When BaCo(SeO4)2 (R-3) is calculated with r²SCAN+U, the minimum selenium–oxygen bond distance d_min is 1.65 Å, the minimum cobalt–oxygen bond distance d_min is 2.10 Å and the minimum barium–oxygen bond distance d_min is 2.94 Å.

When Ra2AcUO6 (Fm-3m) is calculated with r²SCAN+U, the minimum uranium–oxygen bond distance d_min is 2.15 Å, the minimum actinium–oxygen bond distance d_min is 2.44 Å and the minimum radium–oxygen bond distance d_min is 3.25 Å.

We ran r²SCAN+rVV10 on AgBiTe2 (Pnma) and found that its minimum silver–tellurium bond distance d_min is 2.73 Å and its minimum bismuth–tellurium bond distance d_min is 2.98 Å.

When AgSc5Te8 (F-43m) is calculated with r²SCAN+rVV10, the minimum silver–tellurium bond distance d_min is 2.75 Å and the minimum scandium–tellurium bond distance d_min is 2.78 Å.

We ran r²SCAN+rVV10 on NaMn2GaSe4 (Pmn21) and found that its minimum gallium–selenium bond distance d_min is 2.39 Å, its minimum manganese–selenium bond distance d_min is 2.52 Å and its minimum sodium–selenium bond distance d_min is 2.79 Å.

When MnGa3 (P42/mnm) is calculated with r²SCAN, the minimum manganese–gallium bond distance d_min is 2.41 Å.

We ran r²SCAN on LaNiZn (C2/m) and found that its minimum nickel–zinc bond distance d_min is 2.46 Å and its minimum lanthanum–nickel bond distance d_min is 2.64 Å.

We ran r²SCAN+rVV10 on Tl2(OH)Cl (P21/m) and found that its minimum oxygen–hydrogen bond distance d_min is 0.97 Å, its minimum thallium–oxygen bond distance d_min is 2.56 Å and its minimum hydrogen–chlorine bond distance d_min is 2.62 Å.

When CuSeO4 (C2221) is calculated with r²SCAN+U, the minimum selenium–oxygen bond distance d_min is 1.64 Å and the minimum copper–oxygen bond distance d_min is 1.93 Å.

When Ni2TiIn (Fm-3m) is calculated with r²SCAN, the minimum nickel–indium bond distance d_min is 2.63 Å and the minimum nickel–titanium bond distance d_min is 2.63 Å.

When C10H4N4S2 (P21/c) is calculated with r²SCAN+rVV10, the minimum carbon–hydrogen bond distance d_min is 1.08 Å, the minimum carbon–nitrogen bond distance d_min is 1.34 Å, the C–C nearest-neighbor distance is 1.36 Å and the minimum nitrogen–sulfur bond distance d_min is 1.61 Å.

We ran r²SCAN+U on TlNiAlF6 (P312) and found that its minimum aluminum–fluorine bond distance d_min is 1.82 Å, its minimum nickel–fluorine bond distance d_min is 2.01 Å and its minimum thallium–fluorine bond distance d_min is 2.79 Å.

We ran r²SCAN on Ac2AgIrO8 (P-1) and found that its minimum iridium–oxygen bond distance d_min is 1.85 Å, its minimum silver–oxygen bond distance d_min is 2.00 Å and its minimum actinium–oxygen bond distance d_min is 2.50 Å.

We ran r²SCAN+rVV10 on NbWSe4 (P-6m2) and found that its minimum tungsten–selenium bond distance d_min is 2.55 Å and its minimum niobium–selenium bond distance d_min is 2.59 Å.

When NdBe13 (Fm-3c) is calculated with r²SCAN, the Be–Be nearest-neighbor distance is 2.15 Å and the minimum neodymium–beryllium bond distance d_min is 3.04 Å.

When ZnIn2SnP4 (I-42m) is calculated with r²SCAN, the minimum zinc–phosphorus bond distance d_min is 2.40 Å, the minimum tin–phosphorus bond distance d_min is 2.53 Å and the minimum indium–phosphorus bond distance d_min is 2.55 Å.

We ran r²SCAN+rVV10 on C24H34N4O6 (P-1) and found that its minimum hydrogen–nitrogen bond distance d_min is 1.02 Å, its minimum hydrogen–oxygen bond distance d_min is 1.04 Å, its minimum carbon–hydrogen bond distance d_min is 1.08 Å, its minimum carbon–oxygen bond distance d_min is 1.22 Å and its minimum carbon–nitrogen bond distance d_min is 1.34 Å.

We ran r²SCAN on NiPd3Cu4 (P4/mmm) and found that its minimum nickel–copper bond distance d_min is 2.44 Å and its minimum palladium–copper bond distance d_min is 2.58 Å.

When In2BiTe (Cmcm) is calculated with r²SCAN+rVV10, the minimum indium–tellurium bond distance d_min is 2.88 Å and the minimum indium–bismuth bond distance d_min is 2.97 Å.

When RaWO4 (I41/a) is calculated with r²SCAN, the minimum tungsten–oxygen bond distance d_min is 1.78 Å and the minimum radium–oxygen bond distance d_min is 2.83 Å.

We ran r²SCAN on SrAg6Al2 (P4/mmm) and found that its minimum silver–aluminum bond distance d_min is 2.63 Å, its Ag–Ag nearest-neighbor distance is 2.85 Å and its minimum strontium–silver bond distance d_min is 3.48 Å.

When YCu4In8 (I4/mmm) is calculated with r²SCAN, the minimum copper–indium bond distance d_min is 2.79 Å and the minimum yttrium–indium bond distance d_min is 3.21 Å.

We ran r²SCAN on La2NiRh (Amm2) and found that its minimum nickel–rhodium bond distance d_min is 2.79 Å, its minimum lanthanum–rhodium bond distance d_min is 2.93 Å and its minimum lanthanum–nickel bond distance d_min is 2.94 Å.

We ran r²SCAN on Li4ScF7 (F-43m) and found that its minimum lithium–fluorine bond distance d_min is 1.81 Å and its minimum scandium–fluorine bond distance d_min is 2.03 Å.